DFT results

Li2CdSn (Fm-3m, cubic) | r2SCAN+rVV10 | G: 18 GPa | Young's modulus (Y): 48 GPa
Co2Al5 (P63/mmc, hexagonal) | r2SCAN | G: 95 GPa | Young's modulus (Y): 231 GPa